Simulation summary

O1-nickel dioxide (#164), [11-20], [1-100] shear strain component = +1.12% by TM (remark: doubtful) -> mean electron effective mass 0.85 m_e
Cd3Zn5S4Se4 (P3m1) by PBEsol -> mean electron effective mass 0.11 m_e
hexagonal MgSeSnTe (#186) by rev-vdW-DF2 -> mean electron effective mass 0.33 m_e
orthorhombic Ag2Br2Cl2Mg (#65) by LDA -> mean electron effective mass 0.26 m_e
wolframite-type magnesium tungstate, +1% (001) biaxial strain by r2SCAN -> mean electron effective mass 2.14 m_e
triclinic ordered RbTe0.5Se0.5S2 (#1), +2.4% [001] uniaxial strain by PBEsol -> mean electron effective mass 0.86 m_e
trigonal AlGa4InN6 (#143) by r2SCAN -> mean electron effective mass 0.19 m_e
monoclinic C8H2Cl4O4 (#12) by r2SCAN+rVV10 (remark: doubtful) -> mean electron effective mass 2.09 m_e
C4H5N3O2 (P1), +2% uniaxial strain along [010], other dimensions held by HSE06+D3 (remark: doubtful) -> mean electron effective mass 2.76 m_e
fcc Ar (Fm-3m) by HSE12 -> mean electron effective mass 0.56 m_e; vs experiment: electron mass 0.45 m_e (solid, from Wannier series of methyl iodide impurity, impurity absorption spectra)
monoclinic Ge2Rb2Se5 (#14) by HSE06 -> mean electron effective mass 0.40 m_e
monoclinic CdClI (#11), +2.4% [001] uniaxial strain by LDA -> mean electron effective mass 0.29 m_e
monoclinic C4H9N7 (#11), at a pressure of 4 GPa by rVV10 -> mean electron effective mass 2.80 m_e
C2As2O6S2 (C2/c), at 6 GPa by rVV10 (remark: doubtful) -> mean electron effective mass 3.10 m_e
monoclinic Al2Cl2SSe (#6), ε = +2.4% along [010], all other strain components zero by TASK (remark: doubtful) -> mean electron effective mass 0.46 m_e
cubic AgCs2H6Sc (#225) by HSE06 -> mean electron effective mass 0.87 m_e
CaTiN2O8 (C2/m) by PBEsol (remark: doubtful) -> mean electron effective mass 1.71 m_e
trigonal Bi2N2O2Si (#164), lattice parameters set to Bi2CN2O2 values by vdW-DF-C09 -> mean electron effective mass 0.56 m_e
C26H8F4N4S2 (P21/c), at 1 GPa by HSE06+D3 (remark: doubtful) -> mean electron effective mass 1.71 m_e
tetragonal Al2N4SnZn (#121) by PBEsol -> mean electron effective mass 0.20 m_e
cubic lanthanum zirconate (La2Zr2O7) (#227) by SCAN -> mean electron effective mass 1.04 m_e
rhombohedral selenium (#148) by rev-vdW-DF2 -> mean electron effective mass 0.26 m_e
monoclinic BrPdSe (#12) by r2SCAN+rVV10 -> mean electron effective mass 0.48 m_e
triclinic C20H16Br2 (#2), at a pressure of 3 GPa by HSE06+D3 -> mean electron effective mass 1.30 m_e
Si2CN4 (Aea2), -4.5% biaxial strain in the (010) plane, other dimensions held by HSE06 -> mean electron effective mass 0.69 m_e
orthorhombic AsNO (#24) by r2SCAN -> mean electron effective mass 0.49 m_e
SrMgYTaO6 (F-43m), on the lattice of BaMgYTaO6 by MS2 -> mean electron effective mass 0.95 m_e
C13H10N4O5 (C2), at 2 GPa by HSE06+D3(BJ) -> mean electron effective mass 2.58 m_e
triclinic BrClIY (#2), +0.5% [010] uniaxial strain by LDA -> mean electron effective mass 1.26 m_e
C4H10N4O2 (P-1), at 2 GPa by r2SCAN+rVV10 -> mean electron effective mass 1.56 m_e
hexagonal cesium dichlorobromide (CsBrCl2) (#194), +1% (0001) biaxial strain by vdW-DF -> mean electron effective mass 2.07 m_e
orthorhombic AsB5P2Sb2 (#44) by PBEsol -> mean electron effective mass 0.38 m_e